TaS₂, Se incorporated on the S sublattice in a sheet, substitution level 1/24 by r2SCAN → near-Fermi-level density of states (DOS, window half-width ≈ 0.4 eV) 0.441 states/eV per atom
HfTe₂ [P3̄m1, no. 164] by LDA → near-Fermi-level density of states (DOS, window half-width ≈ 0.4 eV) 0.290 states/eV per atom
RuNi [R3̄m, no. 166] by PBEsol → near-Fermi-level density of states (DOS, window half-width ≈ 0.4 eV) 1.484 states/eV per atom
Fe [Fm3̄m, no. 225] by revPBE (remark: doubtful) → near-Fermi-level density of states (DOS, window half-width ≈ 0.4 eV) 1.623 states/eV per atom
Pt₃S₂Se₄ [P3m1, no. 156], Br incorporated on the Se sublattice (site 4 of 4), 25% Br doping by r²SCAN+D3(BJ)-ATM (remark: doubtful: it relaxed to a cell whose proportions differ from the given one's by over 8%) → near-Fermi-level density of states (DOS, window half-width ≈ 0.4 eV) 0.404 states/eV per atom
Sc₄Co₇Ge₆ [Im3̄m, no. 229], neutral Sc antisite on the Co site (6-fold site), periodic cell with 34 atoms by r2SCAN → near-Fermi-level density of states (DOS, window half-width ≈ 0.4 eV) 0.615 states/eV per atom
Ga4AlAs2Sb3 [R3m] by r2SCAN → near-Fermi-level density of states (DOS, window half-width ≈ 0.4 eV) 0.024 states/eV per atom
Nb3Ir [Pm-3n] by PBE → near-Fermi-level density of states (DOS, window half-width ≈ 0.4 eV) 0.757 states/eV per atom
Ru₄GeP [P4mm, no. 99] by optB86b-vdW → near-Fermi-level density of states (DOS, window half-width ≈ 0.4 eV) 0.973 states/eV per atom
A15 Ti3Ir [Pm-3n], Cd substituting for Ir, 12.5% Cd by r2SCAN → near-Fermi-level density of states (DOS, window half-width ≈ 0.4 eV) 1.187 states/eV per atom
NiSi₂ [Fm3̄m, no. 225], Ge incorporated on the Si sublattice, substitution level 1/16 by PBEsol → near-Fermi-level density of states (DOS, window half-width ≈ 0.4 eV) 0.289 states/eV per atom
Zr3CN2 [I4/mmm] by LDA → near-Fermi-level density of states (DOS, window half-width ≈ 0.4 eV) 0.253 states/eV per atom
CrAs [Pnma, no. 62] by PBEsol → near-Fermi-level density of states (DOS, window half-width ≈ 0.4 eV) 0.600 states/eV per atom, spin polarization around the Fermi energy 8.02 %, maximum local spin moment 2.355 μB; vs observed: ordered moment 1.7 μB (MnP type, for Cr)
Ir₂Zn₁₁ [I4̄3m, no. 217] by LAK (remark: doubtful) → near-Fermi-level density of states (DOS, window half-width ≈ 0.4 eV) 0.298 states/eV per atom
LaIrGe₃ [I4mm, no. 107] by RPBE → near-Fermi-level density of states (DOS, window half-width ≈ 0.4 eV) 0.329 states/eV per atom
ordered Hf₀.₅Ti₀.₅ [Cm, no. 8], neutral Ti monovacancy (site 3 of 3), periodic cell with 36 atoms by PBEsol (remark: doubtful: the average over energy may be far from the value at the Fermi level itself, and can even change the other way) → near-Fermi-level density of states (DOS, window half-width ≈ 0.4 eV) 1.169 states/eV per atom